Computed values

Calculations on the reaction OH* + phenol → OPh* + H2O (surface group's replacement) on α-cristobalite SiO<sub>2</sub>(101) with a single-silanol density of 4.9 nm⁻² (simulation cell of area 1.63 nm²) with transition-state theory on r²SCAN+rVV10 (remark: not checked against measurements) yield a log10 of the rate constant of crossing the barrier in s⁻¹ (from the adsorbed state, 300 °C) of -0.1 and a log10 of the rate constant of crossing the barrier in s⁻¹ (from the adsorbed state, 400 °C) of 1.7.